Computed values

- a shorted capacitor of polar (Pca21) Hf0.5Zr0.5O2 (111) between Pt(111) electrodes, 6 cation planes thick, ordered alloy, fcc Pt strained to fit the film, abrupt single-domain model, polarization counted from cubic fluorite, with Ta in place of all the outermost cations and 1/2 O added for each outermost cation at its top interface, polarized toward the top interface, at the interface that the polarization points toward: r2SCAN+rVV10 (remark: not checked against measurements; an electrode reconstructed; the film reconstructed here) d_int (last cation plane of the film to first plane of the electrode) 3.27 Å, interface-plane rumpling on the electrode side 0.19 Å, net charge of the nearer electrode half by Bader partitioning, normalised to interface area -0.31 e/nm², mean Bader charge q_Bader of the film's outermost O -1.14 e, maximum height of the film's O atoms above its outermost cation plane 1.04 Å
- ferroelectric t-BaTiO3(001) (P4mm) between (001)-oriented platinum plates with no voltage across them, 17 cation planes thick, ending in TiO2, fcc Pt strained to fit the film, abrupt single-domain model, with Hf in place of all the outermost cations at its top interface, polarized toward the top interface, at the interface that the polarization points away from: r2SCAN+rVV10 (remark: not checked against measurements) d_int (last cation plane of the film to first plane of the electrode) 2.17 Å, interface-plane rumpling on the electrode side 0.00 Å, net charge of the nearer electrode half by Bader partitioning, normalised to interface area 0.53 e/nm², mean Bader charge q_Bader of the film's outermost O -1.14 e, maximum height of the film's O atoms above its outermost cation plane 0.06 Å
- wurtzite Al0.67Sc0.33N(0001) thin-film capacitor with its top and bottom Pt(111) electrodes shorted together, 8 cation planes thick, ordered alloy with zigzag chains of the rarer cation, fcc Pt strained to fit the film, abrupt single-domain model, with Hf in place of all the outermost cations at its top interface, polarized away from the top interface, at the interface that the polarization points toward: r2SCAN+rVV10 (remark: not checked against measurements) d_int (last cation plane of the film to first plane of the electrode) 2.39 Å, interface-plane rumpling on the electrode side 0.17 Å, net charge of the nearer electrode half by Bader partitioning, normalised to interface area -5.07 e/nm², mean Bader charge q_Bader of the film's outermost N -2.17 e, maximum height of the film's N atoms above its outermost cation plane -0.39 Å
- (111)-oriented polar orthorhombic HfO2 (space group Pca2_1) between short-circuited (0001)-oriented ruthenium electrodes, 6 cation planes thick, hcp Ru strained to fit the film, abrupt single-domain model, polarization counted from cubic fluorite, with 1/2 O removed and 1/2 N added for each outermost cation at its top interface, polarized away from the top interface, at the interface that the polarization points away from: r2SCAN+rVV10 (remark: not checked against measurements) d_int (last cation plane of the film to first plane of the electrode) 2.76 Å, interface-plane rumpling on the electrode side 0.22 Å, net charge of the nearer electrode half by Bader partitioning, normalised to interface area 2.11 e/nm², mean Bader charge q_Bader of the film's outermost N -1.30 e, mean Bader charge q_Bader of the film's outermost O -1.28 e, maximum height of the film's N atoms above its outermost cation plane 1.44 Å